Calculated properties

SrNi2P2 (I4/mmm, No. 139) was studied in r2SCAN meta-GGA, where its average frequency weighted by the Sr partial VDOS equals 113 cm-1, its average frequency weighted by the Ni partial VDOS equals 168 cm-1 and its average frequency weighted by the P partial VDOS equals 272 cm-1.
Rb4K3Au3O2 (Immm, No. 71) was studied in r2SCAN meta-GGA, where its average frequency weighted by the Rb partial VDOS equals 66 cm-1, its average frequency weighted by the K partial VDOS equals 100 cm-1, its average frequency weighted by the Au partial VDOS equals 33 cm-1 and its average frequency weighted by the O partial VDOS equals 246 cm-1.
Within r²SCAN+U, CaV4O9 (P4/n, No. 85) is found to have an average frequency weighted by the Ca partial VDOS of 211 cm-1, an average frequency weighted by the V partial VDOS of 359 cm-1 and an average frequency weighted by the O partial VDOS of 449 cm-1.
Within r2SCAN meta-GGA, Ca3Si2O7 (P21/c, No. 14) is found to have an average frequency weighted by the Ca partial VDOS of 217 cm-1, an average frequency weighted by the Si partial VDOS of 594 cm-1 and an average frequency weighted by the O partial VDOS of 472 cm-1.
thiospinel NiRh2S4 was studied in r2SCAN meta-GGA, where its average frequency weighted by the Ni partial VDOS equals 189 cm-1, its average frequency weighted by the Rh partial VDOS equals 163 cm-1 and its average frequency weighted by the S partial VDOS equals 289 cm-1.
Within r2SCAN meta-GGA, Al8SbAs7 (F-43m, No. 216) is found to have an average frequency weighted by the Al partial VDOS of 298 cm-1, an average frequency weighted by the Sb partial VDOS of 134 cm-1 and an average frequency weighted by the As partial VDOS of 173 cm-1.
TiTaVO6 (P42nm) was studied in r²SCAN+U, where its average frequency weighted by the Ti partial VDOS equals 282 cm-1, its average frequency weighted by the Ta partial VDOS equals 153 cm-1, its average frequency weighted by the V partial VDOS equals 286 cm-1 and its average frequency weighted by the O partial VDOS equals 439 cm-1.
Y-211 (BaY2CuO5) was studied in r2SCAN meta-GGA, where its average frequency weighted by the Ba partial VDOS equals 99 cm-1, its average frequency weighted by the Y partial VDOS equals 199 cm-1, its average frequency weighted by the Cu partial VDOS equals 216 cm-1 and its average frequency weighted by the O partial VDOS equals 374 cm-1.
Within r²SCAN+rVV10, Rb2MnS2 (Ibam, No. 72) is found to have an average frequency weighted by the Rb partial VDOS of 77 cm-1, an average frequency weighted by the Mn partial VDOS of 172 cm-1 and an average frequency weighted by the S partial VDOS of 198 cm-1.
CuMnCr4S8 (F-43m, No. 216) was studied in r2SCAN meta-GGA, where its average frequency weighted by the Cu partial VDOS equals 134 cm-1, its average frequency weighted by the Mn partial VDOS equals 186 cm-1, its average frequency weighted by the Cr partial VDOS equals 221 cm-1 and its average frequency weighted by the S partial VDOS equals 266 cm-1.
Within r²SCAN+rVV10, BSF (P21/m) is found to have an average frequency weighted by the B partial VDOS of 684 cm-1, an average frequency weighted by the S partial VDOS of 312 cm-1 and an average frequency weighted by the F partial VDOS of 340 cm-1.
BaCF (C2/m, No. 12) was studied in r2SCAN meta-GGA, where its average frequency weighted by the Ba partial VDOS equals 98 cm-1, its average frequency weighted by the C partial VDOS equals 499 cm-1 and its average frequency weighted by the F partial VDOS equals 206 cm-1.
Within r2SCAN meta-GGA, LaAl(BO3)2 (R-3, No. 148) is found to have an average frequency weighted by the La partial VDOS of 111 cm-1, an average frequency weighted by the Al partial VDOS of 409 cm-1, an average frequency weighted by the B partial VDOS of 915 cm-1 and an average frequency weighted by the O partial VDOS of 513 cm-1.
ScUS3 (Cmcm, No. 63) was studied in r2SCAN meta-GGA, where its average frequency weighted by the Sc partial VDOS equals 211 cm-1, its average frequency weighted by the U partial VDOS equals 85 cm-1 and its average frequency weighted by the S partial VDOS equals 238 cm-1.
Within r²SCAN+rVV10, Ba4PdP2 (I-42d) is found to have an average frequency weighted by the Ba partial VDOS of 77 cm-1, an average frequency weighted by the Pd partial VDOS of 62 cm-1 and an average frequency weighted by the P partial VDOS of 178 cm-1.
Within r2SCAN meta-GGA, Ce2RhIn8 (P4/mmm, No. 123) is found to have an average frequency weighted by the Ce partial VDOS of 118 cm-1, an average frequency weighted by the Rh partial VDOS of 137 cm-1 and an average frequency weighted by the In partial VDOS of 99 cm-1.
Sc2Te5O13 (P-1, No. 2) was studied in r²SCAN+rVV10, where its average frequency weighted by the Sc partial VDOS equals 264 cm-1, its average frequency weighted by the Te partial VDOS equals 185 cm-1 and its average frequency weighted by the O partial VDOS equals 416 cm-1.
Within r2SCAN meta-GGA, AlV3O9 (C2/c, No. 15) is found to have an average frequency weighted by the Al partial VDOS of 373 cm-1, an average frequency weighted by the V partial VDOS of 421 cm-1 and an average frequency weighted by the O partial VDOS of 442 cm-1.
Within r²SCAN+U, Ni2P5O15 (P2/c) is found to have an average frequency weighted by the Ni partial VDOS of 208 cm-1, an average frequency weighted by the P partial VDOS of 602 cm-1 and an average frequency weighted by the O partial VDOS of 520 cm-1.
Within r2SCAN meta-GGA, alpha-Gd2NCl3 is found to have an average frequency weighted by the Gd partial VDOS of 121 cm-1, an average frequency weighted by the N partial VDOS of 473 cm-1 and an average frequency weighted by the Cl partial VDOS of 161 cm-1.
Within r²SCAN+rVV10, K3SbSeS3 (R3c) is found to have an average frequency weighted by the K partial VDOS of 111 cm-1, an average frequency weighted by the Sb partial VDOS of 160 cm-1, an average frequency weighted by the Se partial VDOS of 118 cm-1 and an average frequency weighted by the S partial VDOS of 207 cm-1.
Within r2SCAN meta-GGA, CsCl-type CaPd is found to have an average frequency weighted by the Ca partial VDOS of 168 cm-1 and an average frequency weighted by the Pd partial VDOS of 73 cm-1.
VCr2Ga (Ama2, No. 40) was studied in r2SCAN meta-GGA, where its average frequency weighted by the V partial VDOS equals 210 cm-1, its average frequency weighted by the Cr partial VDOS equals 199 cm-1 and its average frequency weighted by the Ga partial VDOS equals 183 cm-1.
vasilite (Pd16S7) was studied in r2SCAN meta-GGA, where its average frequency weighted by the Pd partial VDOS equals 127 cm-1 and its average frequency weighted by the S partial VDOS equals 290 cm-1.